First-principles data

the reaction CH3C(C)CC(CH3)CHO* + O* → CH3C(C)CC(CH3)CO* + OH* on Ru(10-11)
functional: harmonic transition-state theory on optB88-vdW//rev-vdW-DF2
remark: the same calculation in rev-vdW-DF2 missed its lab check on barriers; a lower path, on which other bonds change too, may exist
log10 of the forward rate constant in s⁻¹ at 200 °C, per site at unit coverages: -1.3
log10 of the forward rate constant in s⁻¹ at 300 °C, per site at unit coverages: 1.3
log10 of the forward rate constant in s⁻¹ at 400 °C, per site at unit coverages: 3.2
common logarithm of the rate constant of the back reaction in s⁻¹ per site, at 300 °C and unit coverages: 1.6

the reaction Mo(CO)2* → Mo(CO)* + CO* on Mo(321) precovered with 10.8 N per nm², 1.11 nm² cell
functional: harmonic transition-state theory on RPBE//rev-vdW-DF2
remark: the surface itself rearranges; the layer rearranges into a higher form than its reference, and a lower one may exist; the layer has a lower arrangement that the search missed; the search may have missed a lower arrangement of the layer; only an estimate, as no saddle converged
base-10 logarithm of the forward reaction rate constant in s⁻¹ at 200 °C: 1.6
base-10 logarithm of the forward reaction rate constant in s⁻¹ at 300 °C: 3.5
base-10 logarithm of the forward reaction rate constant in s⁻¹ at 400 °C: 4.8